Task: estimate the G0W0 from r2SCAN result for Zr$_{5}$Te$_{4}$ (space group I4/m, no. 87).
Answer: lifetime of electrons at 2 eV by G0W0 5.6 fs, inelastic mean free path of electrons at 2 eV by G0W0 1.6 nm, inelastic mean free path of electrons at 5 eV by G0W0 0.5 nm, lifetime of holes at 2 eV by G0W0 3.9 fs and inelastic mean free path of holes at 2 eV by G0W0 1.0 nm

Task: estimate the r2SCAN+rVV10 result for orthorhombic B2Se4Zn(001) (space group Pban).
Answer: ionization energy 5.71 eV

Task: estimate the r2SCAN+rVV10 result for a Tl$_{2}$GaAlTe$_{4}$(110) slab (space group I$\bar{4}$2m, no. 121).
Answer: surface energy 0.30 J/m2

Task: estimate the r2SCAN result for B$_{22}$P$_{3}$S$_{4}$ (space group P$\bar{3}$m1, no. 164).
Answer: static permittivity 6.5